We ran r2SCAN+rVV10 on r2SCAN geometries on cleavage through a sheet of Y on Ru sites in the (0001) plane of Ru (P63/mmc) (3.95 Y per nm² or 1 per 4 primitive cells of the plane, neutral cell, cut between atomic planes 2.13 Å apart) (remark: not checked against measurements) and found that its change in the rigid work of separation per Y atom (from the pure crystal's) is -1.47 eV, its peak traction (in rigid separation, estimated at r2SCAN's peak opening) is 34.5 GPa and its relative change in the peak traction (from the pure crystal's, estimated at r2SCAN's peak opening) is -17.8 %.
We ran r2SCAN ΔSCF on an O atom (neighbours Ga at 1.82 Å (which has 4 O), Ga at 1.87 Å (5 O), Ga at 2.03 Å (5 O); 2.81 Å from the defect) at an O vacancy (charge 0; the missing O was bonded to 1 In and 2 Ga; nearest metals Ga at 1.8 Å, In at 1.8 Å, Ga at 2.6 Å, Ga at 3.3 Å and Ga at 3.3 Å) in amorphous In-Ga-Zn-O (In:Ga:Zn = 1:4:1) (remark: not checked against measurements; a learned potential made the glass) and found that its core-level O 1s binding-energy shift (relative to its element's mean in the defect-free film) is -0.27 eV.
We ran rev-vdW-DF2 on the surface reaction CHCHCCHCHC_ads → CHCHCCH_ads + CHC_ads over Rh(100) (remark: not checked against measurements) and found that its reaction energy (each species adsorbed separately) is -0.14 eV.
We ran transition-state theory on ωB97M-V//r2SCAN+rVV10 on the reaction O-Mn(iPr-amd)* + NH3 → O-Mn(NH2)* + HiPr-amd (co-reactant's ligand exchange; following O-H* + Mn(iPr-amd)2 → O-Mn(iPr-amd)* + HiPr-amd; the grafted Mn is bonded to one O and one OH of the surface; iPr-amd = N,N'-diisopropylacetamidinato) on OH-terminated α-cristobalite SiO$_{2}$(101), 4.9 single SiOH/nm² (surface cell area 1.63 nm²) (remark: r2SCAN+rVV10 missed its lab check on barriers; a barrierless path may exist) and found that its log10 of the rate of crossing the barrier in s⁻¹ (from the gas at 1 Torr, per free site, 200 °C) is 0.8, its log10 of the rate of crossing the barrier in s⁻¹ (from the gas at 1 Torr, per free site, 300 °C) is 1.0, its log10 of the rate of crossing the barrier in s⁻¹ (from the gas at 1 Torr, per free site, 400 °C) is 1.2, its log10 of the rate constant of crossing the barrier in s⁻¹ (from the adsorbed state, 100 °C) is 0.3, its log10 of the rate constant of crossing the barrier in s⁻¹ (from the adsorbed state, 200 °C) is 2.8 and its log10 of the rate constant of crossing the barrier in s⁻¹ (from the adsorbed state, 300 °C) is 4.5.
We ran PBEsol ΔSCF on r2SCAN+rVV10 geometries on an O atom (bonded to H and C; donating an H bond to O) of intact adsorbed HCOOH on monoclinic HfO$_{2}$(001) after amination, with bridge-bonded NH$_{2}$ at 3.8 nm⁻² and bridge-bonded OH at 3.8 nm⁻² (surface coverage 0.95 nm⁻²) (remark: its lab check passed, but had no case like this; the surface is metastable, as it has a lower form; at best metastable, as a reacted form is lower) and found that its core-level O 1s binding energy (from the vacuum level of the adsorbate-free surface, calibrated to one measured line) is 538.68 eV and its core-level O 1s binding-energy shift (relative to the substrate's own line) is 3.87 eV.
We ran LAK on r2SCAN geometries on an O atom (bonded to 4 In; 3.24 Å from the defect) at an O vacancy with one H 2.3 Å away (charge -1; as H on metal; the missing O was bonded to 3 In; the metals nearest to the vacant site are In at 1.3 Å, In at 2.0 Å, In at 2.5 Å, In at 3.7 Å and In at 3.8 Å) in a-InGaO (In:Ga = 3:1) (remark: such values missed their lab check; a learned potential made the glass; the structure isn't a minimum in HSE06; it may ionize in a larger cell; metals trap two of the electrons, and in HSE06 such forms are almost never as stable as charge +1) and found that its quadrupole coupling C_Q of ¹⁷O is 1.65 MHz.
When a Si atom occupying an Al lattice site (Si$_{\mathrm{Al}}$) in alpha-aluminum oxide (R$\bar{3}$c, rhombohedral) (total spin moment of 1 μB in the 0 charge state and 0 μB in the -1 charge state, with a metastable structure in the -1 charge state) is calculated with HISS (remark: one charge is never the lowest (negative U); such values missed their lab check), the vertical photoionization energy (electron release from charge -1) is 3.79 eV and the vertical emission energy if radiative (hole capture at charge -1) is 5.66 eV.
When dinickel silicide (Pnma, orthorhombic) (Co$_{2}$Si-type, b < a < c, uniaxial tension along [001], all other stress components relaxed) is calculated with RPBE, the true tensile stress (at 1% tensile strain) is 1.97 GPa, the true tensile stress (at 2.5% tensile strain) is 4.56 GPa, the true tensile stress (at 5% tensile strain) is 7.76 GPa, the true tensile stress (at 7.5% tensile strain) is 9.59 GPa, the true tensile stress (at 10% tensile strain) is 10.6 GPa and the true tensile stress (at 10.6% tensile strain) is 10.7 GPa.
When the band of the symmetric Ge-H stretch of GeH3 bonded to Si (mixed with the symmetric Ge-H stretch of GeH3 bonded to Ge; one mode per cell) at the reacting site after the step Ge2H6(g) → GeH3* + GeH3* (at two bonded surface atoms (bare Si and bare Ge)) on otherwise H-covered Si(110) (1.3 nm² cell) is calculated with GGA-PBEsol (remark: not checked against measurements; the product may have lower forms; rough, from few k-points), the infrared intensity (per cell, summed over both in-plane directions) is 26 km/mol.
When random substitution of aluminum by titanium in Al$_{2}$Ti (Cmmm, orthorhombic) (defect concentration 9% on the Al sublattice, 6.2 per 100 sites overall, FM starting configuration) is calculated with r2SCAN on PBEsol geometries (remark: this functional tends to overestimate metals' moments; relaxed without spin), the density of states at the Fermi level is 0.54 states/(eV atom).
We ran r2SCAN+rVV10 on rev-vdW-DF2 geometries on an ordered monolayer of C6H6O (R-OH → RO* + ½ H2, R = phenyl) on bare TiN(100) (3.74 molecules per nm², 1 per cell) (remark: not checked against measurements) and found that its reaction energy per molecule (from the uncoated surface and the gas, negative if favourable) is -1.83 eV and its work function of the uncoated surface is 2.80 eV.
When a Si dangling bond (backed by three Si) near the interface of HfSiO4 on Si(001) (0.6 Å into the Si from interface 1, the upper (001) face of Si against HfSiO4, total charge 0, reaction: Si• + H2S → Si-SH + H) is calculated with HISS (remark: one path at one site in one model; the released atom ends up bonded, not free; an end point may not be fully relaxed; not checked against measurements), the energy of the final state relative to the neutral dangling bond alone and H2S in the gas is 0.93 eV.